Calculated properties

RuRh₈ in I4/mmm, dilute Pd impurity / r²SCAN / heat of solution of Pd on Ru's site: 0.47 eV / heat of solution of Pd on Ru's site at saturation: 0.47 eV / change of volume by one atom of Pd on Ru's site: 1.3 Å³